formula & space group & system & theory & volume per atom [Å3/atom] \\
\hline
Ga$_{2}$O$_{8}$SbTa & Cmmm & 6 GPa & vdW-DF-C09 & 10.8 \\